First-principles data

Calculations on the (010) facet of FeB-type HfSi (space group Pnma) (7.5 Å film) with rev-vdW-DF2 yield a work function of 3.8 eV.
With PET-OMAD-S (machine-learned potential), we obtain for CsSnI2Cl (space group P4/mmm) a bulk modulus of 19 GPa.
With DFT-LDA, we obtain for a sheet of CdTeMoO6 (space group P-421m) (2 layers) an electron affinity of 5.3 eV.
With GGA-PBE, we obtain for the (010) facet of Pd2GeSi (space group P21/m) (3.5 Å film) a work function of 4.5 eV.
With GGA-PBE, we obtain for V2CoNiSiGe (space group I212121) a density of 6.400 g/cm³, a mean distance to the nearest neighbour of 2.349 Å, a lattice constant a of 5.495 Å, a lattice constant b of 5.496 Å, a lattice constant c of 11.01 Å and a mean distance from Si to its 4 nearest neighbours of 2.352 Å.
With rev-vdW-DF2, we obtain for silicon on the aluminum site (Si_Al) (next to 1 As and 3 Sb) in Al2Ga2AsPSb2 (space group Pm) (25% Si) a computed gap between filled and empty levels of 0.000 eV.
With GGA-PBE, we obtain for the (010) surface of beta-Ag2Te (space group P21/c) (4.5 Å film) an electron affinity of 3.9 eV.
With PBE+D3(BJ), we obtain for Bi substituting for Pb in 2H-PbI2 (space group P-3m1) (under -0.75% of biaxial strain in the (0001) plane, 1 in 9) a lattice constant a of 4.524 Å, a lattice constant c of 6.980 Å, a mean distance from the doped site to its 6 nearest neighbours of 3.175 Å and a change in volume per atom of -0.671 %.
Calculations on O substituting for F in SrCa3F8 (space group Pm-3m) (12.5% O) with HSE06@PBE yield a computed widest gap near the Fermi level of 4.142 eV, a computed gap between filled and empty levels of 2.947 eV, a net spin moment of the cell of 1 μB and a largest spin moment on one atom of 0.495 μB.
With GGA-PBEsol, we obtain for a neutral P vacancy in In2PAs (space group P-4m2) (32-atom cell) a mean outward shift of the defect site's first shell of neighbours of -0.259 Å and a largest shift of a host atom of 0.280 Å.
With rev-vdW-DF2, we obtain for carbon on the nitrogen site (C_N) (site 1 of 2) in BN (space group P-6m2) (1 in 18) (remark: doubtful) a net spin moment of the cell of 1 μB.
With GGA-PBEsol, we obtain for iron on the chromium site (Fe_Cr) in WCr2P3 (space group P-6m2) (1 in 8) a lattice constant a of 3.123 Å, a lattice constant c of 9.031 Å, a mean distance from the doped site to its 6 nearest neighbours of 2.291 Å and a change in volume per atom of -0.015 %.
Calculations on aluminum on the germanium site (Al_Ge) in GeSi5 (space group P-3m1) (1 in 8) with GGA-PBE (remark: doubtful) yield a net spin moment of the cell of 0.333 μB and a largest spin moment on one atom of 0.022 μB.
With DFT-LDA, we obtain for the (010) surface of InGaAl2Sb4 (space group Cm) (11.0 Å film) (remark: doubtful: it includes the strain energy of another functional's geometry) a surface energy of 0.6 J/m².
Calculations on the (11-20) facet of CdHgSTe (space group P3m1) (4.3 Å film) with DFT-LDA yield a surface energy of 0.2 J/m².
With GGA-PBEsol, we obtain for iron on the cobalt site (Fe_Co) in Cu2CoSnS4 (space group I-42m) (1 in 4) a substitution energy of -0.1 eV.
With SevenNet-0 (machine-learned potential), we obtain for a neutral germanium antisite on the titanium site (Ge_Ti) in TiGeO4 (space group Cmmm) (24-atom cell, from the pure elements) a formation energy of 4.5 eV.
Calculations on a neutral yttrium vacancy defect (Vac_Y) in YAlO3 (space group R32) (40-atom cell, from the pure elements) with optB88-vdW (remark: doubtful: it includes the strain energy of another functional's geometry) yield a formation energy of 11.2 eV.
Measurements on CdS (phase not stated) find an ionisation energy of 6.7 eV (single crystal, (110) face, 1x1 surface). Calculations on the (110) facet of cubic CdS (space group F-43m) (4.2 Å film) with DFT-LDA yield an ionization energy of 6.2 eV.
Calculations on the (11-20) facet of InGaPAs (space group P3m1) (8.1 Å film) with GGA-PBEsol yield a mean distance to the nearest neighbour of 2.422 Å, a distance between the film's outermost nuclei of 7.013 Å and a shortest distance between two atoms of 2.327 Å.
With rev-vdW-DF2, we obtain for MoTeSe (space group C2/m) (remark: doubtful) an electron effective mass of 0.60 electron masses.
With GGA-PBEsol, we obtain for a neutral silicon vacancy defect (Vac_Si) (site 1 of 4) in C3Si2 (space group R3m) (40-atom cell, Si-rich) a formation energy of 6.0 eV.
Calculations on AuGa2 (space group I4/mcm) with GGA-PBE yield a density of 9.959 g/cm³, a mean distance to the nearest neighbour of 2.658 Å, a lattice constant a of 6.333 Å, a lattice constant c of 5.595 Å and a mean distance from Ga to its 15 nearest neighbours of 3.178 Å.
With GGA-PBE, we obtain for the (11-20) facet of Y2Ni2SiTe (space group R3m) (4.3 Å film) (remark: doubtful: it includes the strain energy of another functional's geometry) a surface energy of 1.1 J/m².